1. Y5Mg (Cm): r²SCAN mean Bader effective charge Q_B of Y 0.20 e, mean Bader effective charge Q_B of Mg -0.82 e
2. CsAg2AuTe2 (C2/m): r2SCAN+rVV10 mean Bader effective charge Q_B of Cs 0.76 e, mean Bader effective charge Q_B of Ag 0.16 e, mean Bader effective charge Q_B of Au -0.22 e, mean Bader effective charge Q_B of Te -0.43 e
3. TlSrMnBr6 (P-3): r2SCAN+U+rVV10 mean Bader effective charge Q_B of Tl 0.93 e, mean Bader effective charge Q_B of Sr 1.59 e, mean Bader effective charge Q_B of Mn 1.35 e, mean Bader effective charge Q_B of Br -0.65 e
4. Li2Mg2NiPtIn2 (P-4m2): r²SCAN mean Bader effective charge Q_B of Li 0.84 e, mean Bader effective charge Q_B of Mg 1.53 e, mean Bader effective charge Q_B of Ni -1.46 e, mean Bader effective charge Q_B of Pt -2.38 e, mean Bader effective charge Q_B of In -0.45 e
5. NbWIr6 (P-6m2): r²SCAN mean Bader effective charge Q_B of Nb 1.65 e, mean Bader effective charge Q_B of W 1.34 e, mean Bader effective charge Q_B of Ir -0.50 e
6. BiNiIn2S6 (P21/m): r2SCAN+rVV10 mean Bader effective charge Q_B of Bi 1.35 e, mean Bader effective charge Q_B of Ni 0.75 e, mean Bader effective charge Q_B of In 1.43 e, mean Bader effective charge Q_B of S -0.83 e
7. CaCu3O(PO4)3 (P2_1/m): r²SCAN mean Bader effective charge Q_B of Ca 1.69 e, mean Bader effective charge Q_B of Cu 1.45 e, mean Bader effective charge Q_B of P 3.86 e, mean Bader effective charge Q_B of O -1.36 e
8. La2MgHfO6 (P2_1/c): r²SCAN mean Bader effective charge Q_B of La 2.13 e, mean Bader effective charge Q_B of Mg 1.76 e, mean Bader effective charge Q_B of Hf 2.63 e, mean Bader effective charge Q_B of O -1.44 e
9. CuAu12Al6 (R-3): r²SCAN mean Bader effective charge Q_B of Cu 0.33 e, mean Bader effective charge Q_B of Au -0.99 e, mean Bader effective charge Q_B of Al 1.92 e
10. Mg2Pt3Ga5 (Cmc21): r²SCAN mean Bader effective charge Q_B of Mg 1.63 e, mean Bader effective charge Q_B of Pt -1.74 e, mean Bader effective charge Q_B of Ga 0.39 e
11. BiFeO4 (I4_1/a): r2SCAN+U mean Bader effective charge Q_B of Bi 2.60 e, mean Bader effective charge Q_B of Fe 1.92 e, mean Bader effective charge Q_B of O -1.13 e
12. LaHgO2Br (P21/m): r²SCAN mean Bader effective charge Q_B of La 2.17 e, mean Bader effective charge Q_B of Hg 0.89 e, mean Bader effective charge Q_B of O -1.18 e, mean Bader effective charge Q_B of Br -0.70 e